Simulation summary

compound; space group; case; theory; remark; isotropic ⁴⁷Ti hyperfine coupling a [MHz]; axial ⁴⁷Ti hyperfine coupling b (A∥ = a + 2b) [MHz]
rutile TiO2; P42/mnm; Os on Ti's site, charge +3, spin 1/2, about D2h symmetry, nucleus: Ti with 6 O at 1.91 to 2.09 Å, 3.64 Å from the atom with the most spin, mean of 4 alike; HSE; hardly checked against measurements for such a metal; -2.82; -0.40